Calculated properties

r2SCAN+U gives orthorhombic FeRu₃O₆ (Cmmm, orthorhombic) a shortest Ru–O distance of 1.92 Å and a shortest Fe–O distance of 2.15 Å.

r²SCAN gives tetragonal Mn₅P₄ (I4/m, tetragonal) a shortest Mn–P distance of 2.34 Å.

r²SCAN gives orthorhombic GdY₂PdPt₂In₃ (Amm2, orthorhombic) a shortest Pd–In distance of 2.75 Å, a shortest Pt–In distance of 2.89 Å, a shortest Gd–Pt distance of 3.01 Å and a shortest Y–Pt distance of 3.01 Å.

r²SCAN predicts that tetragonal Zr₂Ru₅AlB₂ (P4/mbm, tetragonal) has a shortest Ru–B distance of 2.20 Å, a shortest Ru–Al distance of 2.61 Å and a shortest Zr–B distance of 2.64 Å.

r²SCAN predicts that TaNbWMo (P4mm) has a shortest Nb–Mo distance of 2.78 Å, a shortest Nb–W distance of 2.79 Å and a shortest Ta–Mo distance of 2.79 Å.

r2SCAN+rVV10 predicts that monoclinic Au₂AsTe (Cm, monoclinic) has a shortest Au–As distance of 2.48 Å, a shortest As–Te distance of 2.63 Å and a shortest Au–Te distance of 2.69 Å.

r2SCAN+rVV10 predicts that triclinic C₁₃H₁₀FNO (P1̄, triclinic) has a shortest H–N distance of 1.02 Å, a shortest C–H distance of 1.08 Å, a shortest C–O distance of 1.23 Å, a shortest C–F distance of 1.36 Å and a closest C–C contact distance of 1.38 Å.

r2SCAN+U gives K2Mn2Si3O9 (Pc) a shortest Si–O distance of 1.60 Å, a shortest Mn–O distance of 2.03 Å and a shortest K–O distance of 2.65 Å.

r²SCAN predicts that triclinic Ca₅Mo₂N₇ (P1̄, triclinic) has a shortest Mo–N distance of 1.81 Å and a shortest Ca–N distance of 2.35 Å.

r2SCAN+U+rVV10 gives triclinic AuTiF₆ (P1̄, triclinic) a shortest Ti–F distance of 1.82 Å and a shortest Au–F distance of 2.12 Å.

r2SCAN+rVV10 gives KCaInSe3 (Cmcm) a shortest In–Se distance of 2.53 Å, a shortest Ca–Se distance of 2.97 Å and a shortest K–Se distance of 3.34 Å.

r²SCAN gives rhombohedral Sc₄Ni₃Pt (R3̄m, rhombohedral) a shortest Sc–Ni distance of 2.70 Å and a shortest Sc–Pt distance of 2.78 Å.

r2SCAN+rVV10 gives trigonal Ca₂SnSe₃ (P3̄m1, trigonal) a shortest Ca–Se distance of 2.96 Å and a shortest Sn–Se distance of 3.02 Å.

r²SCAN gives orthorhombic BaAgSn (Imm2, orthorhombic) a shortest Ag–Sn distance of 2.94 Å, a shortest Ba–Ag distance of 3.48 Å and a shortest Ba–Sn distance of 3.48 Å.

r2SCAN+U+rVV10 predicts that tetragonal Tl₂VCl₅ (P4/mmm, tetragonal) has a shortest V–Cl distance of 2.36 Å and a shortest Tl–Cl distance of 3.41 Å.

r²SCAN predicts that LaZrO2N (Pnma) has a shortest Zr–O distance of 2.12 Å, a shortest Zr–N distance of 2.17 Å and a shortest La–N distance of 2.41 Å.

r²SCAN predicts that CaPdAl11 (C2/m) has a closest Al–Al contact distance of 2.60 Å, a shortest Pd–Al distance of 2.60 Å and a shortest Ca–Al distance of 3.30 Å.

r2SCAN+rVV10 gives orthorhombic KTl₂SrBr₅ (Cmc2₁, orthorhombic) a shortest Sr–Br distance of 3.01 Å, a shortest K–Br distance of 3.08 Å and a shortest Tl–Br distance of 3.23 Å.

r2SCAN+rVV10 gives monoclinic UHf₂Se₆ (C2/m, monoclinic) a shortest Hf–Se distance of 2.65 Å and a shortest U–Se distance of 2.81 Å.

r²SCAN gives monoclinic Ba₃Pd₂Au₄ (C2/m, monoclinic) a shortest Pd–Au distance of 2.70 Å and a shortest Ba–Au distance of 3.42 Å.

r²SCAN predicts that tetragonal ordered PrOBr₀.₅Cl₀.₅ (P4mm, tetragonal) has a shortest Pr–O distance of 2.36 Å, a shortest Pr–Cl distance of 3.19 Å and a shortest Pr–Br distance of 3.28 Å.

r2SCAN+U gives monoclinic La₂Cu(SeO₃)₄ (P2₁/c, monoclinic) a shortest Se–O distance of 1.68 Å, a shortest Cu–O distance of 1.92 Å and a shortest La–O distance of 2.49 Å.

r2SCAN+rVV10 predicts that C17H16BrClN2Pt (P-1) has a shortest H–C distance of 1.08 Å, a shortest N–C distance of 1.34 Å, a closest C–C contact distance of 1.36 Å, a shortest C–Br distance of 1.90 Å, a shortest Pt–C distance of 2.08 Å and a shortest Pt–Cl distance of 2.38 Å.

r2SCAN+rVV10 predicts that triclinic C₁₃H₁₀N₂O₈ (P1̄, triclinic) has a shortest H–N distance of 1.02 Å, a shortest H–O distance of 1.02 Å, a shortest C–H distance of 1.07 Å, a shortest C–O distance of 1.22 Å and a closest C–C contact distance of 1.36 Å.